First-principles data

| formula | symmetry | case | functional | result |
|---|---|---|---|---|
| Heusler InPd2Gd | - | biaxial ε_∥ = -1%, (001) plane | PBEsol | lowest optical-branch frequency at the BZ center (negative for an imaginary mode) 75.02 cm^-1 |
| Al3N2As | I-4m2 | on the lattice of Al3N2P | PET-MAD-S 1.6 (machine-learned potential) | lowest optical-branch frequency at the BZ center (negative for an imaginary mode) 159.7 cm^-1 |
| RhAg2CsCl6 | R-3, rhombohedral | - | PBEsol | lowest optical-branch frequency at the BZ center (negative for an imaginary mode) 24.54 cm^-1; average electronic part of the relative permittivity 3.567; zero-frequency electronic refractive index (directional average) 1.889 |
| ZnBaLiF6 | P312, trigonal | - | PBEsol | lowest optical-branch frequency at the BZ center (negative for an imaginary mode) 59.05 cm^-1 |
| BeZn4S4Se | Imm2 | - | PET-OMat-S (machine-learned potential) | lowest optical-branch frequency at the BZ center (negative for an imaginary mode) 59.87 cm^-1; Tr(κ_L)/3 at room temperature 11.53 W/m-K; directionally averaged lattice thermal conductivity at room temperature without isotope scattering 11.97 W/m-K |
| SrCa5Te6 | C2/m | - | PBEsol | lowest optical-branch frequency at the BZ center (negative for an imaginary mode) 66.79 cm^-1; average electronic part of the relative permittivity 6.755; Tr(κ_L)/3 at room temperature 6.178 W/m-K; directionally averaged lattice thermal conductivity at room temperature without isotope scattering 6.328 W/m-K; zero-frequency electronic refractive index (directional average) 2.599 |
| Zn3Mg2S4Te | R3m, rhombohedral | - | PET-OMAD-S (machine-learned potential) | lowest optical-branch frequency at the BZ center (negative for an imaginary mode) 29.50 cm^-1; Tr(κ_L)/3 at room temperature 5.308 W/m-K; 300 K lattice thermal conductivity (LTC) transverse to the c axis 6.807 W/m-K; lattice contribution to the c-axis thermal conductivity at room temperature 2.312 W/m-K; directionally averaged lattice thermal conductivity at room temperature without isotope scattering 5.485 W/m-K |
| NiSb2 | Fm-3m, cubic | - | SevenNet-l3i5 (machine-learned potential) | lowest optical-branch frequency at the BZ center (negative for an imaginary mode) -61.91 cm^-1 |
| ordered Sn0.5Ge0.2Si0.3 | Imm2, orthorhombic | biaxial ε_∥ = -2.4%, (100) plane | MACE-MPA-0 (machine-learned potential) | lowest optical-branch frequency at the BZ center (negative for an imaginary mode) 25.42 cm^-1 |
| Mo3Nb | Immm, orthorhombic | - | PET-MAD-S 1.6 (machine-learned potential) | lowest optical-branch frequency at the BZ center (negative for an imaginary mode) 149.8 cm^-1 |
| Li2SiS3 | Cmc21 | at 6 GPa | r2SCAN+D3(BJ) | lowest optical-branch frequency at the BZ center (negative for an imaginary mode) 84.25 cm^-1; average electronic part of the relative permittivity 4.373; zero-frequency electronic refractive index (directional average) 2.091 |
| Zn4CaTe5 | I-4m2, tetragonal | - | PET-OMAD-S (machine-learned potential) | lowest optical-branch frequency at the BZ center (negative for an imaginary mode) 12.55 cm^-1 |
| TeAsI | P63mc, hexagonal | - | HSE06+D3 | lowest optical-branch frequency at the BZ center (negative for an imaginary mode) 16.81 cm^-1 |
| Ta2SrBa3O9 | P-3m1, trigonal | biaxial ε_∥ = +1.2%, (10-10) plane | r2SCAN | lowest optical-branch frequency at the BZ center (negative for an imaginary mode) -85.73 cm^-1 |
| Tl3Pd2 | P-3m1, trigonal | - | r2SCAN | lowest optical-branch frequency at the BZ center (negative for an imaginary mode) 57.34 cm^-1 |
| GaBa2O3Cl | P4/nmm, tetragonal | - | PBEsol | lowest optical-branch frequency at the BZ center (negative for an imaginary mode) 41.06 cm^-1; average electronic part of the relative permittivity 4.324; zero-frequency electronic refractive index (directional average) 2.079; extraordinary minus ordinary refractive index -0.079 |